When the (100) face of TiNb3C2N2 (space group #139) (film 8.8 angstroms in thickness) is calculated with HSE06 (remark: doubtful: it includes the strain energy of another functional's geometry), the E_surf is 1.51 J/m2.
When an Al atom occupying a Ga lattice site (Al_Ga) in Ga2Si2O7 (space group #14) (sublattice concentration 1/8) is calculated with HSE06, the calculated maximum gap around the Fermi energy is 5.921 eV and the calculated occupied-unoccupied gap is 5.921 eV.
We ran r²SCAN on chalcopyrite AgAlSe2 and found that its formation energy is -0.74 eV per atom.
We ran HSE06 on an isolated sheet of FeCoTe4 (space group #10) (2L) and found that its WF is 5.03 eV.
We ran GGA-PBEsol on ZnGaSnSb3 (space group #44) (remark: without LO-TO splitting) and found that its highest Γ-point phonon frequency is 209 1/cm.
We ran r²SCAN+SOC on a neutral H interstitial in La5Zn3 (space group P4/mmm) (32-atom cell, Zn-rich) (remark: doubtful: it includes the strain energy of another functional's geometry) and found that its ΔEf is -1.00 eV.
When the (100) face of AgCu9 (space group #65) (film 7.3 angstroms in thickness) is calculated with GGA-PBEsol, the E_surf is 1.70 J/m2.
We ran HSE03 on In substituting for Zn (5-fold site) in Sr2PdZn3Ga4 (space group C222) (1 in 9) and found that its average DOS within approximately ±0.4 eV of the Fermi level is 0.371 states/eV per atom.
When Ag substituting for Cu in Zr2CuP (space group Amm2) (1 in 7) is calculated with HISS, the average DOS within approximately ±0.4 eV of the Fermi level is 0.415 states/eV per atom.
When the (110) face of C1b NiMnSb (film 6.2 angstroms in thickness) is calculated with GGA-PBEsol, the E_surf is 1.45 J/m2.
We ran r²SCAN on HfTi7N8 (space group #65) and found that its average DOS within approximately ±0.4 eV of the Fermi level is 0.415 states/eV per atom.
When the (100) face of RaAgSF (space group #129) (film 6.4 angstroms in thickness) is calculated with GGA-PBEsol, the valence band maximum below the vacuum level is 3.73 eV.
When Sb substituting for Se in Ge2SSe (space group P3m1) (1 in 9) is calculated with HSE06 (remark: doubtful: it includes the strain energy of another functional's geometry), the ΔE_sub is 1.05 eV.
We ran GGA-PBEsol on BaIn6Al2 (space group #123) and found that its formation energy is -0.11 eV per atom.
When TiNb3C2As2 (space group P3m1) is calculated with PET-MAD-S 1.6 (machine-learned potential), the formation energy is -0.86 eV per atom.
We ran r²SCAN on the (11-20) face of LaAu2AgAl2 (space group #164) (film 11.0 angstroms in thickness) and found that its mean nearest-neighbour (NN) spacing is 2.708 Å, its slab thickness d between the centres of the outermost atoms is 8.932 Å and its smallest interatomic separation is 2.542 Å.
When Ru2RhAl3 (space group P-3m1) is calculated with GGA-PBEsol, the V/N is 13.1 Å3/atom.
We ran r²SCAN on the (10-10) surface of UPdSn (space group P63/mmc) (12.8 Å film) and found that its net spin moment is 0.98 μB/atom.
We ran LDA on Pb3Si3C4Ge2 (space group #8) (remark: doubtful: it includes the strain energy of another functional's geometry) and found that its formation energy is 0.73 eV per atom.
We ran GGA-PBEsol on the (110) face of CoAgAl (space group #107) (film 8.2 angstroms in thickness) and found that its E_surf is 1.74 J/m2.
When a neutral C interstitial defect (C_i) in AgCu7 (space group #65) (supercell size: 32 atoms, chemical potential limit: Cu-rich) is calculated with HSE06 (remark: doubtful: it includes the strain energy of another functional's geometry), the ΔEf is 2.96 eV.
When the (11-20) face of Mo2Ru4CuAl (space group #166) (film 10.6 angstroms in thickness) is calculated with r²SCAN, the WF is 4.81 eV.
When ScBiSe3 (space group #11) is calculated with r²SCAN, the hole effective mass (harmonic mean over directions) is 0.508 m_e.
We ran rVV10 on a sheet of Hf2TiSe6 (space group P-31m) (1 layer) and found that its calculated band gap Eg is 0.18 eV.
We ran GW (G0W0 from r²SCAN) on the (100) face of In2GaAs2Sb (space group #119) (film 6.4 angstroms in thickness) and found that its calculated band gap Eg is 0.90 eV.
We ran GGA-PBEsol on the (11-20) surface of HgAsP (space group R3m) (5.1 Å film) and found that its CBM depth below vacuum is 3.95 eV.
We ran GGA-PBEsol on the (010) surface of Cs2Cd2OSe2 (space group C2/m) (6.5 Å film) and found that its CBM depth below vacuum is 2.76 eV.
When the (100) face of Ba2Mg6In (space group #12) (film 5.3 angstroms in thickness) is calculated with optB88-vdW, the WF is 2.73 eV.
We ran BLYP on Nb substituting for Zr (next to 12 Al and 4 Zr) in YZr3Al8 (space group R3m) (1 in 12) and found that its average DOS within approximately ±0.4 eV of the Fermi level is 0.422 states/eV per atom.
When a neutral vacant Ta site (Va_Ta) (14-fold site) in Ta4Cu3 (space group #191) (supercell size: 28 atoms) is calculated with r²SCAN, the average DOS within approximately ±0.4 eV of the Fermi level is 0.777 states/eV per atom.
We ran MACE-MPA-0 (machine-learned potential) on MgZn2O3 (space group #164) and found that its formation energy is -1.90 eV per atom.
When GaAl4PAs4 (space group #1) is calculated with DD-r²SCANH, the calculated maximum gap around the Fermi energy is 2.311 eV and the calculated occupied-unoccupied gap is 2.311 eV.